Simulation summary

crystal, system, method, remark, co-adsorption energy of both molecules before reaction (negative if bound) [eV], reaction energy (from the separated reactants to the separated products) [eV], "reaction energy (from the separated reactants to the adsorbed products, before desorption) [eV]", desorption energy of both gaseous products [eV]
"OH-terminated α-quartz SiO2(0001) (geminal silanols, 9.7 OH/nm²)", "etch step (*O)2SiF(OH) + HF(g) + H2O(g) → (*O)2SiF2 + H2O(g) + H2O(g) (HF replacing OH, with H2O as the proton's relay), 1.44 nm² cell", RPBE//r2SCAN+rVV10, not checked against measurements, -0.53, -0.08, -0.49, 0.41